zirconium niobium telluride (Zr3NbTe8) (space group R-3m), atomically thin sheet, 1 layer thick
functional: rVV10
ΔEf: -0.58 eV/atom

calcium copper antimonide (CaCu4Sb2) (space group P42/mnm)
functional: PBEsol
ΔEf: -0.24 eV/atom

Ti5Al11 (space group Pmm2)
functional: LDA
remark: doubtful: it includes the strain energy of another functional's geometry
ΔEf: -0.19 eV/atom

calcium lead tin oxide (Ca2PbSnO6) (space group P21/c)
functional: r²SCAN+rVV10
ΔEf: -2.29 eV/atom

ordered Zn0.5Cd0.5GePAs (space group C2)
functional: PET-OMAD-S (machine-learned potential)
ΔEf: -0.11 eV/atom

Lu1 S4 Sc5 Se4 (space group P-1)
functional: r²SCAN
ΔEf: -2.12 eV/atom

intermetallic Ba4Rh2AuZn (space group P-6m2)
functional: HSE06
remark: doubtful: it includes the strain energy of another functional's geometry
ΔEf: -0.40 eV/atom

intermetallic Y4RuPt3 (space group P4/mmm)
functional: optPBE-vdW
remark: doubtful: it includes the strain energy of another functional's geometry
ΔEf: -1.07 eV/atom

intermetallic Fe3Co7 (space group P-6m2)
functional: r²SCAN
ΔEf: 0.06 eV/atom

BiAlO3 (space group Pcca)
functional: MACE-MPA-0 (machine-learned potential)
ΔEf: -2.26 eV/atom

Ge8Sn4SeSTe10 (space group Cm)
functional: PBEsol
ΔEf: -0.18 eV/atom

intermetallic Sr4Mg4Ga3Sn (space group Pm)
functional: PET-OMat-S (machine-learned potential)
ΔEf: -0.37 eV/atom

Bi1 Cu1 F2 S1 (space group Cmcm)
functional: HSE06
ΔEf: -1.41 eV/atom

intermetallic MoRu2Ni (space group Imm2)
functional: vdW-DF2
remark: doubtful: it includes the strain energy of another functional's geometry
ΔEf: 0.15 eV/atom

intermetallic Sc2Co2Zn (space group Immm)
functional: PBEsol
ΔEf: -0.37 eV/atom

Cr1 Mo2 N6 Ta2 W1 (space group Cm)
functional: PBEsol
ΔEf: -0.77 eV/atom

cementite-type Cr3C
functional: PBEsol
ΔEf: -0.16 eV/atom

intermetallic RuAl3 (space group P42/mnm)
functional: TM
ΔEf: -0.37 eV/atom

Ti2NbC (space group C2/m)
functional: r²SCAN
ΔEf: -0.52 eV/atom

RuPSe (space group P21/c)
functional: PBEsol
ΔEf: -0.54 eV/atom

As1 Si1 Te2 Ti2 (space group P-4m2), atomically thin sheet, 1 layer thick
functional: rVV10
ΔEf: -0.47 eV/atom

Pd2Au2Al (space group I4/mmm)
functional: r²SCAN
ΔEf: -0.52 eV/atom

ordered Mg0.2Cd0.8S0.6Te0.2Se0.2 (space group Pm)
functional: r²SCAN
ΔEf: -0.84 eV/atom

Ti3Nb3Pt2 (space group R32)
functional: r²SCAN
ΔEf: -0.64 eV/atom